Computed values

InGaZnO4 in the amorphous state, In atom (bonded to 6 O; to 5 O without the defect; 3.39 Å from the defect) at interstitial H (charge +1; as a hydroxyl; nearest metals Ga at 2.4 Å, Zn at 2.5 Å, Zn at 2.7 Å, Zn at 2.8 Å and Ga at 2.9 Å) by LAK on r2SCAN geometries (remark: such values missed their lab check, which had only other elements; a learned potential made the glass; includes a lasting rearrangement of the glass) => ¹¹⁵In quadrupolar coupling constant C_Q 256 MHz